Computed values

Q: What does PBEsol on HSE06 geometries give for the point defect Hᵢ in gallium arsenide (charge 0, spin 1/2, about C3v symmetry, nucleus: As with 4 Ga at 2.43 to 2.45 Å, 4.58 Å from the atom with the most spin, mean of 3 alike) (remark: this charge is never the stable one; the isotropic part lacks core polarization; in a test radical the isotropic part was over 25% off the all-electron value)?
A: The A_iso(⁷⁵As) is 41.4 MHz and the axial hyperfine interaction parameter b for ⁷⁵As (where A∥ = a + 2b) is 6.67 MHz.